Computed values

| crystal | symmetry | functional | result |
|---|---|---|---|
| tetragonal Nb4GeB | No. 124 | r2SCAN | average imaginary part of the interband relative permittivity (800–2500 nm) 42 |
| monoclinic AgK6Br5 | No. 12 | r2SCAN with spin–orbit coupling | band gap E_g including spin-orbit coupling (r2SCAN) 3.10 eV |
| tetragonal PdRuYGe2 | No. 119 | r2SCAN | 4d-projected electron count per Y site in the occupied bands 2.0; occupied Y 4d band center relative to the Fermi level -2.77 eV; 4d-projected electron count per Ru site in the occupied bands 7.5; occupied Ru 4d band center relative to the Fermi level -2.49 eV; 4d-projected electron count per Pd site in the occupied bands 9.2; occupied Pd 4d band center relative to the Fermi level -4.23 eV |
| tetragonal Pt3Ni4Mo | No. 139 | r2SCAN | spectral width of the hyperbolic regime 0.00 eV; average imaginary part of the interband relative permittivity (800–2500 nm) 82 |